Computed values

compound; symmetry; theory; bulk modulus [GPa]
Ag3AsO4; R3c; MACE-MPA-0 (machine-learned potential); 56
SrPtO3; Cmcm; MACE-MPA-0 (machine-learned potential); 129
tetragonal ordered YGa0.2Al0.8; P4/mmm; GGA-PBEsol; 69
YbPd3; Pm-3m; GGA-PBEsol; 139
FeCoNi2Pt4; I4/mmm; MACE-MPA-0 (machine-learned potential); 225
tetragonal V5Rh4Pd; P4/mmm; GGA-PBEsol; 250
tetragonal ordered Ta0.5Nb0.5C; P4/nmm; GGA-PBEsol; 333
tetragonal CaLa4Au5; P4/mmm; PET-OMAD-S (machine-learned potential); 65
orthorhombic Hf2Co2Zn; Immm; GGA-PBEsol; 168
monoclinic ZrSi2C3; Cm; GGA-PBEsol; 187
monoclinic MgAu8Ga2; C2/m; PET-OMat-S (machine-learned potential); 102
tetragonal Hf2TiSi2; P4/mbm; GGA-PBEsol; 154
tetragonal NbIr4Al5; P4/mmm; GGA-PBEsol; 218
cubic Ba6Sr2Pd; Fm-3m; GGA-PBEsol; 11
rhombohedral SrAu3; R-3m; PET-OMat-S (machine-learned potential); 56
monoclinic La4Ni3Pt3Mn2Si8; C2; SevenNet-l3i5 (machine-learned potential); 105
cubic PdNiZnIn; F-43m; GAM; 108
monoclinic BaSr2TeS2; Cc; r²SCAN; 41
tetragonal Ag4In; I4/m; GGA-PBEsol; 107
rhombohedral KTlInTiCl6; R3; MACE-MPA-0 (machine-learned potential); 18
cubic Sc3MgO; Pm-3m; SevenNet-l3i5 (machine-learned potential); 101
Sc3ZnN; Imma; GGA-PBEsol; 112
hexagonal Ti4GaSn; P-6m2; PET-OMAD-S (machine-learned potential); 123
trigonal AuCu3Sn2Bi2; P3m1; PET-OMat-S (machine-learned potential); 68
Sr4ZnIn3; P4/mmm; MACE-MPA-0 (machine-learned potential); 28
rhombohedral Rh3Al4; R-3m; MACE-MPA-0 (machine-learned potential); 159
Mg7ZnSeTe7; Pmm2; HSE; 39
orthorhombic HfZr5FeAs2; Amm2; PET-OMat-S (machine-learned potential); 119
MoIr3Al2; P4/mmm; GGA-PBEsol; 276
orthorhombic Ta2Ru; Fmmm; GGA-PBEsol; 255
hexagonal CsSnBi; P6_3mc; PET-MAD-S 1.6 (machine-learned potential); 18
Li2TeF6; P312; GGA-PBEsol; 39